Calculated properties

Calculations on the reaction SiH3Cl* → SiH2Cl* + H* on Si-terminated NbSi2(10-12) precovered with 13.7 Si per nm² (1.53 nm² cell) with optB88-vdW//rev-vdW-DF2 (remark: the same calculation in rev-vdW-DF2 missed its lab check on clean surfaces' barriers; the surface itself rearranges; the layer has a lower arrangement that the search missed) yield a reverse activation barrier from the separately adsorbed products of 1.62 eV.